Calculated properties

compound & symmetry & functional & result \\
\hline
CaGa₂Sn & P4/mmm & GGA-PBEsol & density of states within about 0.4 eV of the Fermi level 0.460 states/eV per atom \\
Cu2ZnSiSe4 & Fmm2 & HSE & onset of strong absorption (10 per μm) 2.798 eV; reflectance at 589 nm 23.00 %; refractive index at 589 nm 2.835; extinction coefficient at 589 nm 0.145; refractive index at 193 nm 2.491; extinction coefficient at 193 nm 1.660 \\